{"formula": "amorphous In2O3", "case": "In atom (bonded to 5 O; 3.17 Å from the defect) at interstitial H (charge -1; as a hydroxyl; nearest metals In at 2.5 Å, In at 2.7 Å, In at 2.9 Å, In at 2.9 Å and In at 3.1 Å)", "xc": "DFT-r2SCAN", "remark": "such values missed their lab check, which had only other elements; a learned potential made the glass; the structure isn't a minimum in HSE06; it may ionize in a larger cell; metals trap two of the electrons, and in HSE06 such forms are almost never as stable as charge +1", "quadrupole coupling C_Q of ¹¹⁵In [MHz]": -102, "field-gradient asymmetry η": 0.41}
{"formula": "amorphous InGaZnO_x (In/Ga/Zn molar ratio 3/1/2)", "case": "In atom (bonded to 6 O; 3.81 Å from the defect) at an O vacancy (charge +2; the missing O was bonded to 2 In, 1 Ga and 1 Zn; nearest metals In at 2.0 Å, Ga at 2.1 Å, In at 2.6 Å, Zn at 2.8 Å and Zn at 3.2 Å)", "xc": "DFT-r2SCAN", "remark": "such values missed their lab check, which had only other elements; a learned potential made the glass; includes a lasting rearrangement of the glass; the sign means little, as η is near 1", "quadrupole coupling C_Q of ¹¹⁵In [MHz]": 159, "field-gradient asymmetry η": 0.94}